Compound; Space group; System; Method; Result
ZnCdCs4Ge2; C2/m, No. 12; biaxially strained by +3% in the (001) plane; r2SCANh; computed smallest direct gap 0.933 eV
Ba4Ti3O10; I4/mmm; -; DFT-r2SCAN; computed smallest direct gap 2.311 eV
AlGaPAs; P3m1, No. 156; biaxially strained by +1.5% in the (0001) plane; DD-PBE0; computed smallest direct gap 1.482 eV
AlInZn3Se6; R3, No. 146; ε_biax = +3% in the (0001) plane, all other strains zero; DFT-HSE06; "computed smallest direct gap 2.121 eV; median of the energy distribution of optical transitions 6.306 eV; E_strain 12.34 meV/atom; mean in-plane stress (negative in compression) 2.612 GPa"